Simulation summary

| Compound | Symmetry | System | measured | Theory | Calculated band gap [eV] |
|---|---|---|---|---|---|
| potassium thallium indium iodide K₂TlInI₄ | P2/m | - | - | HSE06 | 3.34 |
| AlSSi | R-3m | - | - | PBE0 | 2.17 |
| lithium strontium lead arsenide Li₂SrPbAs₂ | P-3m1 | lattice fixed to that of Li₂SrPbSb₂ | - | HSE06 | 0.70 |
| CuAsN2 | I-42d | on the lattice of CuPN2 | - | evGW@r2SCAN | 2.14 |
| rubidium sodium platinum hydride RbNaPtH₂ | R3m | - | - | LDA | 1.92 |
| francium lanthanum fluoride Fr₃LaF₆ | I4/m | - | - | r2SCAN+D3(BJ) | 5.88 |
| AsBi₃Y₄ | Cmmm | - | - | HSE06 | 0.00 |
| BeZnCd2S4 | P-42m | - | - | TASK | 3.44 |
| strontium gold antimonide Sr₂AuSb | Fm-3m | - | - | r2SCAN0 | 1.60 |
| Hf3SnSe6Te2 | P2/m | - | - | mBEEF | 0.00 |
| ordered InP₀.₈Sb₀.₂ | Cm | - | - | HSEsol | 0.81 |
| AsGa₃InP₃ | R3m | - | - | GW (G₀W₀@r2SCAN) | 1.24 |
| BeCu2GeS4 | I-42m | - | - | HSE12 | 2.16 |
| CuLiMgS₄Sn | I-4 | +3% isotropic strain within the (001) plane | - | RS-DDH+SOC | 2.33 |
| Rh2O3(II)-type Ga₂O₃ | - | +2% [001] uniaxial strain | unstrained Ga2O3 (β, C2/m): band gap = 4.8 eV (298 K) | rev-vdW-DF2 | 2.35 |
| AsGaIn₃P₃ | Amm2 | - | - | revTPSS | 0.53 |
| intermetallic RhCo₅ | P4/mmm | - | - | AM05 | 0.00 |
| Al₂B₅N₆P | R3m | +1.5% isotropic strain within the (0001) plane | - | PBEsol | 0.00 |
| B1 AlN | - | under biaxial strain of +1% in the (001) plane, other dimensions fixed | unstrained AlN (P63mc): band gap = 5.9 eV | vdW-DF3-opt1 | 4.15 |
| LiNSr₂Te | P4/mmm | - | - | MN12-SX | 1.05 |
| ordered Mg₀.₇₅Zn₀.₂₅O | P-6m2 | under biaxial strain of +1.5% in the (0001) plane, other dimensions fixed | - | HSE06 | 3.86 |
| ZrZnGa2 | P4/mmm | - | - | MS2 | 0.00 |
| thallium strontium lead selenide Tl₂SrPb₂Se₄ | C2/m | lattice fixed to that of Cs₂SrPb₂Se₄ | - | r2SCAN0 | 2.69 |
| lutetium ruthenium boride LuRu₃B | Pm-3m | lattice fixed to that of HfRu₃B | - | PBEsol | 0.00 |